Calculated properties

According to r2SCAN+rVV10, melt-quenched amorphous C<sub>53</sub>H<sub>47</sub> (1.715 g/cc) (remark: a learned potential made the glass; this method failed its lab check; its conductivities tend to be low) has an Allen–Feldman thermal conductivity κ<sub>AF</sub> at T = 600 K of 1.14 W/mK.

At the r2SCAN+rVV10 level, melt-quenched amorphous Si<sub>73</sub>H<sub>27</sub> (2.068 g/cc) (remark: a learned potential made the glass; this method failed its lab check; its conductivities tend to be low) shows an Allen–Feldman thermal conductivity κ<sub>AF</sub> at T = 600 K of 0.598 W/mK.

At the r2SCAN+rVV10 level, melt-quenched amorphous Ge<sub>48</sub>Te<sub>25</sub>Se<sub>27</sub> (at.%) (remark: a learned potential made the glass; this method failed its lab check; its conductivities tend to be low) shows an Allen–Feldman thermal conductivity κ<sub>AF</sub> at T = 600 K of 0.189 W/mK.

At the r2SCAN+rVV10 level, amorphous hafnium silicon lutetium aluminum oxide (Si/(Hf+Si+Lu+Al) = 0.23, Lu/(Hf+Si+Lu+Al) = 0.16, Al/(Hf+Si+Lu+Al) = 0.11) (remark: a learned potential made the glass; this method failed its lab check; its conductivities tend to be low) shows an Allen–Feldman thermal conductivity κ<sub>AF</sub> at T = 100 K of 0.324 W/mK, an Allen–Feldman thermal conductivity κ<sub>AF</sub> at T = 150 K of 0.442 W/mK, an Allen–Feldman thermal conductivity κ<sub>AF</sub> at T = 200 K of 0.533 W/mK, an Allen–Feldman thermal conductivity κ<sub>AF</sub> at T = 250 K of 0.601 W/mK, an Allen–Feldman thermal conductivity κ<sub>AF</sub> at T = 400 K of 0.716 W/mK and an Allen–Feldman thermal conductivity κ<sub>AF</sub> at T = 500 K of 0.753 W/mK.

According to r2SCAN+rVV10, melt-quenched amorphous Ga<sub>2</sub>O<sub>3</sub>–SnO<sub>2</sub>–In<sub>2</sub>O<sub>3</sub> (30.1 mol% Ga<sub>2</sub>O<sub>3</sub>, 49.6 mol% SnO<sub>2</sub>, 20.3 mol% In<sub>2</sub>O<sub>3</sub>) (remark: a learned potential made the glass; this method failed its lab check; its conductivities tend to be low) has an Allen–Feldman thermal conductivity κ<sub>AF</sub> at T = 100 K of 0.456 W/mK, an Allen–Feldman thermal conductivity κ<sub>AF</sub> at T = 150 K of 0.608 W/mK, an Allen–Feldman thermal conductivity κ<sub>AF</sub> at T = 200 K of 0.712 W/mK, an Allen–Feldman thermal conductivity κ<sub>AF</sub> at T = 250 K of 0.784 W/mK, an Allen–Feldman thermal conductivity κ<sub>AF</sub> at T = 400 K of 0.898 W/mK and an Allen–Feldman thermal conductivity κ<sub>AF</sub> at T = 500 K of 0.932 W/mK.

At the r2SCAN+rVV10 level, melt-quenched amorphous Si<sub>76</sub>H<sub>24</sub> (2.041 g/cc) (remark: a learned potential made the glass; this method failed its lab check; its conductivities tend to be low) shows an Allen–Feldman thermal conductivity κ<sub>AF</sub> at T = 600 K of 0.606 W/mK.

According to r2SCAN+rVV10, melt-quenched amorphous (Ta<sub>2</sub>O<sub>5</sub>)<sub>0.491</sub>(Nb<sub>2</sub>O<sub>5</sub>)<sub>0.263</sub>(GeO<sub>2</sub>)<sub>0.246</sub> (remark: a learned potential made the glass; this method failed its lab check; its conductivities tend to be low) has an Allen–Feldman thermal conductivity κ<sub>AF</sub> at T = 100 K of 0.377 W/mK, an Allen–Feldman thermal conductivity κ<sub>AF</sub> at T = 150 K of 0.506 W/mK, an Allen–Feldman thermal conductivity κ<sub>AF</sub> at T = 200 K of 0.595 W/mK, an Allen–Feldman thermal conductivity κ<sub>AF</sub> at T = 250 K of 0.659 W/mK, an Allen–Feldman thermal conductivity κ<sub>AF</sub> at T = 400 K of 0.769 W/mK and an Allen–Feldman thermal conductivity κ<sub>AF</sub> at T = 500 K of 0.807 W/mK.

According to r2SCAN+rVV10, amorphous Al67Zr27Nb6 oxide (remark: a learned potential made the glass; this method failed its lab check; its conductivities tend to be low) has an Allen–Feldman thermal conductivity κ<sub>AF</sub> at T = 600 K of 1.44 W/mK.

At the r2SCAN+rVV10 level, melt-quenched amorphous Si<sub>65</sub>H<sub>22</sub>N<sub>7</sub>C<sub>6</sub> (2.010 g/cc) (remark: a learned potential made the glass; the alloy has partly unmixed; this method failed its lab check; its conductivities tend to be low) shows an Allen–Feldman thermal conductivity κ<sub>AF</sub> at T = 600 K of 0.572 W/mK.

According to r2SCAN+rVV10, melt-quenched amorphous (SiO<sub>2</sub>)<sub>0.837</sub>(La<sub>2</sub>O<sub>3</sub>)<sub>0.163</sub> (remark: a learned potential made the glass; this method failed its lab check; its conductivities tend to be low) has an Allen–Feldman thermal conductivity κ<sub>AF</sub> at T = 600 K of 0.779 W/mK.

At the r2SCAN+rVV10 level, melt-quenched amorphous B<sub>60</sub>N<sub>32</sub>Si<sub>8</sub> (2.116 g/cc) (remark: a learned potential made the glass; this method failed its lab check; its conductivities tend to be low) shows an Allen–Feldman thermal conductivity κ<sub>AF</sub> at T = 100 K of 0.419 W/mK, an Allen–Feldman thermal conductivity κ<sub>AF</sub> at T = 150 K of 0.687 W/mK, an Allen–Feldman thermal conductivity κ<sub>AF</sub> at T = 200 K of 0.921 W/mK, an Allen–Feldman thermal conductivity κ<sub>AF</sub> at T = 250 K of 1.11 W/mK, an Allen–Feldman thermal conductivity κ<sub>AF</sub> at T = 400 K of 1.49 W/mK and an Allen–Feldman thermal conductivity κ<sub>AF</sub> at T = 500 K of 1.63 W/mK.

According to r2SCAN+rVV10, melt-quenched amorphous Si<sub>0.91</sub>Zr<sub>0.09</sub>O<sub>1.02</sub>N<sub>0.65</sub> (remark: a learned potential made the glass; this method failed its lab check; its conductivities tend to be low) has an Allen–Feldman thermal conductivity κ<sub>AF</sub> at T = 100 K of 0.419 W/mK, an Allen–Feldman thermal conductivity κ<sub>AF</sub> at T = 150 K of 0.625 W/mK, an Allen–Feldman thermal conductivity κ<sub>AF</sub> at T = 200 K of 0.778 W/mK, an Allen–Feldman thermal conductivity κ<sub>AF</sub> at T = 250 K of 0.893 W/mK, an Allen–Feldman thermal conductivity κ<sub>AF</sub> at T = 400 K of 1.10 W/mK and an Allen–Feldman thermal conductivity κ<sub>AF</sub> at T = 500 K of 1.18 W/mK.

At the r2SCAN+rVV10 level, amorphous La88Si12 oxynitride with 18% N (remark: a learned potential made the glass; this method failed its lab check; its conductivities tend to be low) shows an Allen–Feldman thermal conductivity κ<sub>AF</sub> at T = 600 K of 0.756 W/mK.

At the r2SCAN+rVV10 level, melt-quenched amorphous Ge<sub>28</sub>Te<sub>60</sub>Se<sub>12</sub> (at.%) (remark: a learned potential made the glass; this method failed its lab check; its conductivities tend to be low) shows an Allen–Feldman thermal conductivity κ<sub>AF</sub> at T = 600 K of 0.129 W/mK.

At the r2SCAN+rVV10 level, melt-quenched amorphous (Ta<sub>2</sub>O<sub>5</sub>)<sub>0.667</sub>(TiO<sub>2</sub>)<sub>0.333</sub> (remark: a learned potential made the glass; this method failed its lab check; its conductivities tend to be low) shows an Allen–Feldman thermal conductivity κ<sub>AF</sub> at T = 600 K of 0.820 W/mK.

According to r2SCAN+rVV10, melt-quenched amorphous (TiO<sub>2</sub>)<sub>0.889</sub>(Bi<sub>2</sub>O<sub>3</sub>)<sub>0.111</sub> (remark: a learned potential made the glass; this method failed its lab check; its conductivities tend to be low) has an Allen–Feldman thermal conductivity κ<sub>AF</sub> at T = 600 K of 1.15 W/mK.

According to r2SCAN+rVV10, melt-quenched amorphous (La<sub>2</sub>O<sub>3</sub>)<sub>0.698</sub>(Al<sub>2</sub>O<sub>3</sub>)<sub>0.189</sub>(ZrO<sub>2</sub>)<sub>0.113</sub> (remark: a learned potential made the glass; this method failed its lab check; its conductivities tend to be low) has an Allen–Feldman thermal conductivity κ<sub>AF</sub> at T = 600 K of 0.824 W/mK.

At the r2SCAN+rVV10 level, melt-quenched amorphous (GeO<sub>2</sub>)<sub>0.328</sub>(SnO<sub>2</sub>)<sub>0.305</sub>(In<sub>2</sub>O<sub>3</sub>)<sub>0.13</sub>(ZnO)<sub>0.237</sub> (remark: a learned potential made the glass; this method failed its lab check; its conductivities tend to be low) shows an Allen–Feldman thermal conductivity κ<sub>AF</sub> at T = 100 K of 0.408 W/mK, an Allen–Feldman thermal conductivity κ<sub>AF</sub> at T = 150 K of 0.531 W/mK, an Allen–Feldman thermal conductivity κ<sub>AF</sub> at T = 200 K of 0.613 W/mK, an Allen–Feldman thermal conductivity κ<sub>AF</sub> at T = 250 K of 0.670 W/mK, an Allen–Feldman thermal conductivity κ<sub>AF</sub> at T = 400 K of 0.758 W/mK and an Allen–Feldman thermal conductivity κ<sub>AF</sub> at T = 500 K of 0.785 W/mK.

At the r2SCAN+rVV10 level, amorphous Ge34S36Te30 (remark: a learned potential made the glass; this method failed its lab check; its conductivities tend to be low) shows an Allen–Feldman thermal conductivity κ<sub>AF</sub> at T = 600 K of 0.152 W/mK.

According to r2SCAN+rVV10, amorphous C53H40Si7 at 1.927 g/cm³ (remark: a learned potential made the glass; this method failed its lab check; its conductivities tend to be low) has an Allen–Feldman thermal conductivity κ<sub>AF</sub> at T = 100 K of 0.349 W/mK, an Allen–Feldman thermal conductivity κ<sub>AF</sub> at T = 150 K of 0.525 W/mK, an Allen–Feldman thermal conductivity κ<sub>AF</sub> at T = 200 K of 0.663 W/mK, an Allen–Feldman thermal conductivity κ<sub>AF</sub> at T = 250 K of 0.771 W/mK, an Allen–Feldman thermal conductivity κ<sub>AF</sub> at T = 400 K of 0.977 W/mK and an Allen–Feldman thermal conductivity κ<sub>AF</sub> at T = 500 K of 1.06 W/mK.

At the r2SCAN+rVV10 level, melt-quenched amorphous Si<sub>0.78</sub>Al<sub>0.22</sub>O<sub>0.33</sub>N<sub>1.04</sub> (remark: a learned potential made the glass; this method failed its lab check; its conductivities tend to be low) shows an Allen–Feldman thermal conductivity κ<sub>AF</sub> at T = 600 K of 1.73 W/mK.

At the r2SCAN+rVV10 level, melt-quenched amorphous Si<sub>0.6</sub>Al<sub>0.23</sub>Ca<sub>0.17</sub>O<sub>0.54</sub>N<sub>0.78</sub> (remark: a learned potential made the glass; this method failed its lab check; its conductivities tend to be low) shows an Allen–Feldman thermal conductivity κ<sub>AF</sub> at T = 600 K of 1.37 W/mK.

At the r2SCAN+rVV10 level, melt-quenched amorphous (B<sub>2</sub>O<sub>3</sub>)<sub>0.341</sub>(SiO<sub>2</sub>)<sub>0.485</sub>(P<sub>2</sub>O<sub>5</sub>)<sub>0.174</sub> (remark: a learned potential made the glass; the cells have voids; this method failed its lab check; its conductivities tend to be low) shows an Allen–Feldman thermal conductivity κ<sub>AF</sub> at T = 600 K of 0.899 W/mK.

At the r2SCAN+rVV10 level, melt-quenched amorphous C<sub>58</sub>H<sub>23</sub>Si<sub>13</sub>N<sub>6</sub> (2.253 g/cc) (remark: a learned potential made the glass; this method failed its lab check; its conductivities tend to be low) shows an Allen–Feldman thermal conductivity κ<sub>AF</sub> at T = 600 K of 1.49 W/mK.

According to r2SCAN+rVV10, melt-quenched amorphous (Ta<sub>2</sub>O<sub>5</sub>)<sub>0.821</sub>(La<sub>2</sub>O<sub>3</sub>)<sub>0.066</sub>(HfO<sub>2</sub>)<sub>0.113</sub> (remark: a learned potential made the glass; this method failed its lab check; its conductivities tend to be low) has an Allen–Feldman thermal conductivity κ<sub>AF</sub> at T = 600 K of 0.796 W/mK.

At the r2SCAN+rVV10 level, amorphous Hf89Si6Ta5 oxide (remark: a learned potential made the glass; this method failed its lab check; its conductivities tend to be low) shows an Allen–Feldman thermal conductivity κ<sub>AF</sub> at T = 100 K of 0.399 W/mK, an Allen–Feldman thermal conductivity κ<sub>AF</sub> at T = 150 K of 0.548 W/mK, an Allen–Feldman thermal conductivity κ<sub>AF</sub> at T = 200 K of 0.663 W/mK, an Allen–Feldman thermal conductivity κ<sub>AF</sub> at T = 250 K of 0.747 W/mK, an Allen–Feldman thermal conductivity κ<sub>AF</sub> at T = 400 K of 0.885 W/mK and an Allen–Feldman thermal conductivity κ<sub>AF</sub> at T = 500 K of 0.928 W/mK.

At the r2SCAN+rVV10 level, melt-quenched amorphous Al<sub>2</sub>O<sub>3</sub>–B<sub>2</sub>O<sub>3</sub> (54 mol% Al<sub>2</sub>O<sub>3</sub>, 46 mol% B<sub>2</sub>O<sub>3</sub>) (remark: a learned potential made the glass; this method failed its lab check; its conductivities tend to be low) shows an Allen–Feldman thermal conductivity κ<sub>AF</sub> at T = 600 K of 1.21 W/mK.

According to r2SCAN+rVV10, melt-quenched amorphous (In<sub>2</sub>O<sub>3</sub>)<sub>0.481</sub>(GeO<sub>2</sub>)<sub>0.326</sub>(ZnO)<sub>0.193</sub> (remark: a learned potential made the glass; this method failed its lab check; its conductivities tend to be low) has an Allen–Feldman thermal conductivity κ<sub>AF</sub> at T = 100 K of 0.426 W/mK, an Allen–Feldman thermal conductivity κ<sub>AF</sub> at T = 150 K of 0.551 W/mK, an Allen–Feldman thermal conductivity κ<sub>AF</sub> at T = 200 K of 0.634 W/mK, an Allen–Feldman thermal conductivity κ<sub>AF</sub> at T = 250 K of 0.690 W/mK, an Allen–Feldman thermal conductivity κ<sub>AF</sub> at T = 400 K of 0.775 W/mK and an Allen–Feldman thermal conductivity κ<sub>AF</sub> at T = 500 K of 0.800 W/mK.

At the r2SCAN+rVV10 level, melt-quenched amorphous Hf<sub>0.54</sub>Zr<sub>0.46</sub>O<sub>0.8</sub>N<sub>0.8</sub> (remark: a learned potential made the glass; this method failed its lab check; its conductivities tend to be low) shows an Allen–Feldman thermal conductivity κ<sub>AF</sub> at T = 600 K of 1.03 W/mK.

At the r2SCAN+rVV10 level, melt-quenched amorphous Hf<sub>0.59</sub>Zr<sub>0.41</sub>O<sub>1.02</sub>N<sub>0.65</sub> (remark: a learned potential made the glass; this method failed its lab check; its conductivities tend to be low) shows an Allen–Feldman thermal conductivity κ<sub>AF</sub> at T = 100 K of 0.410 W/mK, an Allen–Feldman thermal conductivity κ<sub>AF</sub> at T = 150 K of 0.569 W/mK, an Allen–Feldman thermal conductivity κ<sub>AF</sub> at T = 200 K of 0.689 W/mK, an Allen–Feldman thermal conductivity κ<sub>AF</sub> at T = 250 K of 0.777 W/mK, an Allen–Feldman thermal conductivity κ<sub>AF</sub> at T = 400 K of 0.918 W/mK and an Allen–Feldman thermal conductivity κ<sub>AF</sub> at T = 500 K of 0.962 W/mK.

According to r2SCAN+rVV10, melt-quenched amorphous Hf<sub>0.7</sub>Al<sub>0.22</sub>Zr<sub>0.08</sub>O<sub>1.15</sub>N<sub>0.49</sub> (remark: a learned potential made the glass; this method failed its lab check; its conductivities tend to be low) has an Allen–Feldman thermal conductivity κ<sub>AF</sub> at T = 600 K of 0.975 W/mK.

According to r2SCAN+rVV10, melt-quenched amorphous As<sub>50</sub>Te<sub>40</sub>Se<sub>10</sub> (remark: a learned potential made the glass; this method failed its lab check; its conductivities tend to be low) has an Allen–Feldman thermal conductivity κ<sub>AF</sub> at T = 600 K of 0.140 W/mK.